Cu2HfTeS2 (C2/m); r2SCAN; average Bader volume of Cu 13.9 Å3; average Bader volume of Hf 13.4 Å3; average Bader volume of Te 33.0 Å3; average Bader volume of S 28.9 Å3
orthorhombic Mg$_{2}$Ag$_{7}$InSb$_{2}$ (Cmmm, No. 65); r2SCAN; average Bader volume of Mg 6.5 Å3; average Bader volume of Ag 20.7 Å3; average Bader volume of In 18.6 Å3; average Bader volume of Sb 31.3 Å3
orthorhombic CaLaAgS$_{3}$ (Cmcm, No. 63); r2SCAN; average Bader volume of Ag 19.5 Å3; average Bader volume of Ca 14.7 Å3; average Bader volume of La 20.6 Å3; average Bader volume of S 29.6 Å3
MgIn2O4 (Cm); r2SCAN; average Bader volume of Mg 4.8 Å3; average Bader volume of In 12.9 Å3; average Bader volume of O 14.3 Å3